Computed values

CeRuIn (C2/m)
functional: r²SCAN
optical reflectivity R at 450 nm: 45 %
optical reflectivity R at 550 nm: 48 %
optical reflectivity R at 633 nm: 49 %
optical reflectivity R at 650 nm: 49 %

MgCu2As2 (I4/mmm)
functional: r²SCAN
optical reflectivity R at 450 nm: 43 %
optical reflectivity R at 550 nm: 41 %
optical reflectivity R at 633 nm: 53 %
optical reflectivity R at 650 nm: 55 %

ThPSe (P4/nmm)
functional: r²SCAN
optical reflectivity R at 450 nm: 30 %
optical reflectivity R at 550 nm: 25 %
optical reflectivity R at 633 nm: 22 %
optical reflectivity R at 650 nm: 23 %

Na5CeO4 (C2/m)
functional: r2SCAN+U
optical reflectivity R at 450 nm: 7 %
optical reflectivity R at 550 nm: 15 %
optical reflectivity R at 633 nm: 13 %
optical reflectivity R at 650 nm: 13 %

PdTe (palladium monotelluride) (R3m)
functional: r²SCAN
optical reflectivity R at 450 nm: 59 %
optical reflectivity R at 550 nm: 60 %
optical reflectivity R at 633 nm: 60 %
optical reflectivity R at 650 nm: 60 %

BaZn3Ga4 (P4/mmm)
functional: r²SCAN
optical reflectivity R at 450 nm: 64 %
optical reflectivity R at 550 nm: 62 %
optical reflectivity R at 633 nm: 61 %
optical reflectivity R at 650 nm: 62 %

Y5Ni2As (I4/mcm)
functional: r²SCAN
optical reflectivity R at 450 nm: 44 %
optical reflectivity R at 550 nm: 50 %
optical reflectivity R at 633 nm: 51 %
optical reflectivity R at 650 nm: 51 %

CaNiCu11 (C2/m)
functional: r²SCAN
optical reflectivity R at 450 nm: 57 %
optical reflectivity R at 550 nm: 63 %
optical reflectivity R at 633 nm: 66 %
optical reflectivity R at 650 nm: 67 %

Fe6NiGaN2 (Fm-3m)
functional: r²SCAN
optical reflectivity R at 450 nm: 47 %
optical reflectivity R at 550 nm: 46 %
optical reflectivity R at 633 nm: 45 %
optical reflectivity R at 650 nm: 45 %

Y3Cu4Zn4 (Immm)
functional: r²SCAN
optical reflectivity R at 450 nm: 60 %
optical reflectivity R at 550 nm: 58 %
optical reflectivity R at 633 nm: 67 %
optical reflectivity R at 650 nm: 69 %

La2Ir4AuSb3 (P-4m2)
functional: r²SCAN
optical reflectivity R at 450 nm: 48 %
optical reflectivity R at 550 nm: 47 %
optical reflectivity R at 633 nm: 46 %
optical reflectivity R at 650 nm: 46 %

La4NiRh (P2_1/m)
functional: r²SCAN
optical reflectivity R at 450 nm: 52 %
optical reflectivity R at 550 nm: 56 %
optical reflectivity R at 633 nm: 58 %
optical reflectivity R at 650 nm: 59 %

CuPSe (Pnma)
functional: r²SCAN
optical reflectivity R at 450 nm: 38 %
optical reflectivity R at 550 nm: 37 %
optical reflectivity R at 633 nm: 33 %
optical reflectivity R at 650 nm: 33 %

ZrCu2 (P6/mmm)
functional: r²SCAN
optical reflectivity R at 450 nm: 54 %
optical reflectivity R at 550 nm: 63 %
optical reflectivity R at 633 nm: 69 %
optical reflectivity R at 650 nm: 68 %

Ca3RhGe3 (Cmcm)
functional: r²SCAN
optical reflectivity R at 450 nm: 43 %
optical reflectivity R at 550 nm: 52 %
optical reflectivity R at 633 nm: 52 %
optical reflectivity R at 650 nm: 51 %

Ni8ZnP2 (P-1)
functional: r²SCAN
optical reflectivity R at 450 nm: 48 %
optical reflectivity R at 550 nm: 53 %
optical reflectivity R at 633 nm: 57 %
optical reflectivity R at 650 nm: 58 %